Computed values

According to hybrid DFT (HSE06), Si interstitial near the SiO₂/Si₃N₄ interface (interface 2, depth 6.6 Å (a-Si₃N₄), coordinated by 4 N at charge +4 and by 1 H, 2 N, 1 Si at charge -2) (remark: one site in one model; its rebonding leaves an atom further out short of a bond; the defect moves or rebonds away from this site; not converged with the cell's size; this method missed its lab check) has an effective correlation energy U (charge +2) of 1.55 eV and an effective correlation energy U (charge +1) of -0.42 eV.
According to r2SCAN on HSE06 geometries, the complex formed by a substitutional Ge impurity at the Y site and a substitutional Ca impurity at the Y site in cubic O₃Y₂ (charge +2, spin 1, on the Y site with 6 O at a mean 2.28 Å and the Y site with 6 O at a mean 2.28 Å, about C1 symmetry) has a net spin on all the Ca atoms of 0.00 electrons, a net spin on all the Ge atoms of -0.01 electrons, a net spin on all the O atoms of 2.06 electrons and a net spin on all the Y atoms of -0.05 electrons.
At the PBEsol + spin-orbit coupling + Landauer transport level, B at the bcc W Σ5(001) twist boundary (interstitial occupancy, solute areal density of 1.99×10¹⁴ cm⁻²) (remark: the same calculation in r2SCAN missed its lab check on pure metals' clean boundaries; may not be converged) shows a specific resistance added to the clean boundary's of -0.12 fΩ m², a specific resistance of 2.14 fΩ m², a mean electron reflection probability of 63.5 % and a Landauer conductance per area of 0.2974 ×10¹⁵ S/m².
At the DFT (r2SCAN) level, an O atom (bonded to 4 In at 2.11 to 2.25 Å) in amorphous In-Ga mixed oxide with a molar In-to-Ga ratio of 2:1 (quenched structure 5, no defects) (remark: such values missed their lab check; a learned potential made the glass) shows a quadrupole coupling C_Q of ¹⁷O of -2.33 MHz and a field-gradient asymmetry η of 0.47.